Simulation summary

compound; space group; case; theory; remark; calculated E_g [eV]; experiment
Y2PtAg; P4/mmm; (110) surface, 9.9 Å film; HSE06 hybrid DFT; -; 0.0; -
NbPd4; I4/m; (100) surface plane, 12.5 Å film; vdW-DF3-opt2; -; 0.0; -
VW2Si6; Immm; (010) surface plane, 15.6 Å film; r2SCAN+rVV10; -; 0.0; -
CuCoCl3Br; P1; -; GGA-PBEsol; -; 0.0; -
MnFe3Ni; R3m; (11-20) surface plane, 6.1 Å film; DFT-LDA; doubtful; 0.0; -
BaMgSeSO8; R3; -; RS-DDH; -; 7.9; -
GaAl4PSb4; Imm2; -; HISS; -; 1.4; -
Ga2Al2NP3; Cm; -; r2SCAN+SOC; -; 0.7; -
orthorhombic perovskite LaVO3; -; (100) surface plane, 5.5 Å film; PBEsol+DMFT; not the ground state; 0.0; bulk LaVO3 (Pnma): optical gap = 1.0 eV (indirect absorption edge, approximate)
KIBr2; R-3m; (10-10) surface, 9.1 Å film; HSE06 hybrid DFT; -; 2.8; -
GaSbO4; C2/m; -; DFT-LDA; -; 1.5; -
BiSbTe3; Pmn2_1; two-dimensional crystal, 1 layer; HISS; -; 1.4; -